Formula, System, Theory, Remark, Result
(2×1) phase of H on Si(100) with all dimers doubly occupied (one H per dimer atom), "ordered monolayer of the alkyne C6H10 (Si-H* + R-C≡CH → Si-CH=CHR*, R = butyl), 3.38 molecules per nm², 2 per cell", rev-vdW-DF2, this kind of calculation missed its lab check; such changes were mostly too negative, "work function change upon coating (vacuum level shift, no band bending) -0.89 eV"
free pair of neutral neon and niobium atoms, "lowest electronic state found, head-on collision, by centre-of-mass energy", scalar-relativistic Hartree-Fock, not checked against measurements, minimum interatomic separation R_min in a collision at 1000 eV 0.4713 Å; minimum interatomic separation R_min in a collision at 3000 eV 0.3074 Å